DFT results

At the PW91 level, ZrFeP (P-62m) shows a density of states within about 0.2 eV of the Fermi level of 0.570 states/eV per atom, a spin polarisation near the Fermi level of -29.80 % and a largest spin moment on one atom of 1.140 μB.
According to r2SCAN, δ-TiH2 (Fm-3m) has a density of states within about 0.2 eV of the Fermi level of 0.550 states/eV per atom and a mean Fermi velocity of 1.984 10⁵ m/s.
According to PBE, monoclinic ordered Ge₀.₅SiSn₀.₅C (#8) ((100) plane strained biaxially by +1.5%) has a density of states within about 0.2 eV of the Fermi level of 0.087 states/eV per atom, an energy relative to the unstrained cell of 5.351 meV/atom and a mean in-plane stress, positive in tension of 3.776 GPa.
At the PBE level, CsCuSnN2 (P-4m2) (remark: doubtful) shows a density of states within about 0.2 eV of the Fermi level of 0.252 states/eV per atom.
According to r2SCAN, NiPtAsI (P3m1) (at 8 GPa) has a density of states within about 0.2 eV of the Fermi level of 0.440 states/eV per atom and a mean Fermi velocity of 4.455 10⁵ m/s.
According to PBEsol, NdRh3C (Pm-3m) (-1.5% biaxial strain in the (001) plane) (remark: doubtful) has a density of states within about 0.2 eV of the Fermi level of 0.171 states/eV per atom.
According to PBE, rhombohedral VGe₂Sb (#160) has a density of states within about 0.2 eV of the Fermi level of 0.807 states/eV per atom and a mean Fermi velocity of 2.399 10⁵ m/s.
At the PBE level, CaLaTi2O6 (Fm-3m) shows a density of states within about 0.2 eV of the Fermi level of 0.267 states/eV per atom, a shear modulus (Hill average) of 91.99 GPa, a Young's modulus (Hill average) of 235.9 GPa, an elastic constant C11 of 333.2 GPa, an elastic constant C12 of 104.2 GPa and an elastic constant C44 of 79.43 GPa.
According to SCAN, tetragonal Bi₃Mg₂Ba₃ (#115) (under 6 GPa pressure) (remark: doubtful: the average over energy may be far from the value at the Fermi level itself, and can even change the other way) has a density of states within about 0.2 eV of the Fermi level of 0.355 states/eV per atom.
According to PBE, CoZnTe2 (P3m1) (+1.5% biaxial strain in the (11-20) plane) has a density of states within about 0.2 eV of the Fermi level of 0.579 states/eV per atom, a mean Fermi velocity of 2.902 10⁵ m/s, a spin polarisation near the Fermi level of -23.83 %, a largest spin moment on one atom of 1.741 μB, an energy relative to the unstrained cell of 2.753 meV/atom and a mean in-plane stress, positive in tension of 1.114 GPa.
At the PBEsol level, orthorhombic NiCoFe (#38) ((001) plane strained biaxially by -3%) shows a density of states within about 0.2 eV of the Fermi level of 1.019 states/eV per atom, a spin polarisation near the Fermi level of -35.62 %, a largest spin moment on one atom of 2.289 μB and a mean in-plane stress, positive in tension of -10.98 GPa.
At the LAK level, hexagonal ZrBaTe₃ (#194) shows a density of states within about 0.2 eV of the Fermi level of 0.352 states/eV per atom.
Experiment gives CoFe (Pm-3m) an ordered moment of 3 μB (CuZn type, for Fe, ordered state). According to LDA, CoFe (Pm-3m) has a density of states within about 0.2 eV of the Fermi level of 0.835 states/eV per atom, a spin polarisation near the Fermi level of -68.46 % and a largest spin moment on one atom of 2.565 μB.
At the PBEsol level, monoclinic Ir₂PtCoSi₄ (#6) shows a density of states within about 0.2 eV of the Fermi level of 0.272 states/eV per atom.
At the r2SCAN level, palladosilicide (Pd₂Si) shows a density of states within about 0.2 eV of the Fermi level of 0.220 states/eV per atom.
According to LDA, hexagonal Cd₃B₂Sn₃C₂ (#187) ((0001) plane strained biaxially by +0.8%) (remark: doubtful) has a density of states within about 0.2 eV of the Fermi level of 0.242 states/eV per atom.
According to PBE, rhombohedral TaZrC (#160) (same cell size and shape as TiTaC) has a density of states within about 0.2 eV of the Fermi level of 0.583 states/eV per atom and a mean Fermi velocity of 4.336 10⁵ m/s.
According to LDA, trigonal ordered CoPdSi₀.₅Ge₀.₅ (#156) has a density of states within about 0.2 eV of the Fermi level of 0.654 states/eV per atom.
According to r2SCAN, cubic NbZrSrBaO₆ (#216) has a density of states within about 0.2 eV of the Fermi level of 0.217 states/eV per atom.
According to r2SCAN, rhombohedral ordered In₀.₂₅Ga₀.₇₅P₀.₂₅Sb₀.₇₅ (#160) (remark: doubtful) has a density of states within about 0.2 eV of the Fermi level of 0.013 states/eV per atom.
According to PBE, orthorhombic VZr₂HfN₄ (#25) (ε_[010] = +2.4%, uniaxial) has a density of states within about 0.2 eV of the Fermi level of 0.426 states/eV per atom, a spin polarisation near the Fermi level of 14.93 %, a largest spin moment on one atom of 1.458 μB, an energy relative to the unstrained cell of 9.269 meV/atom and a uniaxial stress, positive in tension of 10.71 GPa.
At the r²SCAN+rVV10 level, rhombohedral SnSi₄C₃Ge₂ (#160) shows a density of states within about 0.2 eV of the Fermi level of 0.138 states/eV per atom.
According to PBE+rVV10L, hexagonal Ni₃Pd₃GeSi₂ (#174) has a density of states within about 0.2 eV of the Fermi level of 0.272 states/eV per atom.
At the AM05 level, tetragonal Pt₂LaGe₂ (#139) (under 8 GPa pressure) shows a density of states within about 0.2 eV of the Fermi level of 0.608 states/eV per atom.